crystal & symmetry & case & functional & smallest ħω of the three localized Br modes in a rigid host lattice [meV] & energy quantum of the second-highest of the three localised bromine vibrations with the host held fixed [meV] & energy of the highest of the three local vibrational modes of Br in a frozen host lattice [meV] \\
\hline
MoN & Pnma, no. 62 & Br bound to the N vacancy, Br next to 6 Mo and 8 N & r2SCAN meta-GGA & 34 & 36 & 37 \\